First-principles data

Q: What does r²SCAN+rVV10 give for the reaction Si-H* + SiH2I2 → Si-SiH2I* + HI on Si(100)-(2×1), with one H on each dimer atom (1.18 nm² cell) (remark: other bonds change too)?
A: The length of the new Si-Si bond in the product is 2.34 Å.

Task: estimate the r²SCAN+rVV10 result for the reaction SiHCl3(g) → SiHCl2* + Cl* (dissociative adsorption) at the two atoms of one dimer (bare Si and bare Si) on otherwise H-covered Si0.25Ge0.75(001)-2×1 (2.51 nm² cell) (remark: one random arrangement of the alloy).
Answer: Si–Si distance for the bond formed in the reaction, in the product 2.34 Å and Cl–Si distance for the bond formed in the reaction, in the product 2.08 Å

Task: estimate the r²SCAN+rVV10 result for the reaction SiCl2(g) → SiCl2* (addition to dangling bonds; the Si atom bridges the two sites) at an atom of a step's edge and a top atom bonded to it (bare Si and bare C) on H-covered 4H-SiC(0001̄) with bilayer steps, apart from the reacting sites (2.62 nm² cell).
Answer: Si–Si distance for the bond formed in the reaction, in the product 2.28 Å and Si–C distance for the bond formed in the reaction, in the product 1.85 Å

Task: estimate the r²SCAN+rVV10 result for the reaction SiH2Cl2(g) → SiHCl2* + H* (dissociative adsorption) at the two atoms of one dimer (bare Si and bare Si) on clean Si(001)-(2×1) with a single substitutional Sb in the top layer, at the nearest equivalent site not directly bonded to the reaction site (2.36 nm² cell).
Answer: Si–Si distance for the bond formed in the reaction, in the product 2.32 Å and H–Si distance for the bond formed in the reaction, in the product 1.49 Å

Q: What does r²SCAN+rVV10 give for the reaction SiH3CH3(g) → SiH2CH3* + H* (dissociative adsorption) at the two atoms of one dimer (bare Si and bare Si) on clean 2×1-reconstructed Si(001) surface with one Ge impurity just beneath the reaction site (2.36 nm² cell)?
A: The Si–Si distance for the bond formed in the reaction, in the product is 2.34 Å and the H–Si distance for the bond formed in the reaction, in the product is 1.49 Å.

Task: estimate the r²SCAN+rVV10 result for the reaction SiH3CH3(g) → SiH2CH3* + H* (dissociative adsorption) at the two atoms of one dimer (bare Si and bare Si) on clean Si(001)-2×1, with one Ga atom in the nearest like top site that isn't bonded to the site (2.36 nm² cell).
Answer: Si–Si distance for the bond formed in the reaction, in the product 2.34 Å and H–Si distance for the bond formed in the reaction, in the product 1.49 Å